{"compound": "electron-impact ion-pair formation from gas-phase C2F5CH2OH giving rearranged CF3CF2CH2O⁺ and H⁻", "system": "parent molecule: 2,2,3,3,3-pentafluoro-1-propanol", "method": "CCSD(T)//ωB97X-D3(BJ)", "remark": "not checked against measurements", "reaction threshold energy from thermochemistry at 0 K [eV]": 11.59}
{"compound": "the gas-phase dissociative electron attachment e⁻ + PH2(NiPr2) → PH2 + NiPr2⁻", "method": "PBE0-D3(BJ)//ωB97X-D3(BJ)", "remark": "not checked against measurements", "reaction threshold energy from thermochemistry at 0 K [eV]": 1.98}
{"compound": "gas-phase dissociative electron attachment e⁻ + MgCp2(OH2) → MgCp(OH2)⁻ (as loosely held pieces) + Cp", "method": "PBE0-D3(BJ)//ωB97X-D3(BJ)", "remark": "not checked against measurements", "reaction threshold energy from thermochemistry at 0 K [eV]": 2.31}
{"compound": "gas-phase dissociative ionization e⁻ + Hf(NMe2)3(NSi2H6) → Hf(NMe2)2(NSi2H6) + NMe2⁺ (rearranged) + 2 e⁻", "method": "PBE0-D3(BJ)//ωB97X-D3(BJ)", "remark": "not checked against measurements", "reaction threshold energy from thermochemistry at 0 K [eV]": 9.88}